Simulation summary

compound & space group & method & lightness (L*) & colour parameter a* & CIELAB yellow-blue coordinate b* & CIELAB chroma C* \\
\hline
iridium boride IrB$_{3}$ & P$\bar{6}$m2, no. 187 & r2SCAN meta-GGA & 68 & -2 & 16 & 17 \\
YMnFe4 & F-43m & r2SCAN meta-GGA & 81 & 1 & 3 & 4 \\
Ir-Zn-Ga compound IrZn$_{8}$Ga$_{2}$ & C2/m, no. 12 & r2SCAN meta-GGA & 82 & 1 & -2 & 3 \\
SnTaTe2 & P-6m2 & r2SCAN+rVV10 & 71 & 4 & 4 & 6 \\